{"compound": "tetragonal Cd₂HgTe₃", "space_group": "I-4m2", "system": "(1 0 0)-oriented surface, 4.7 Å thick", "method": "HSE06@PBE", "ionization potential [eV]": 5.73}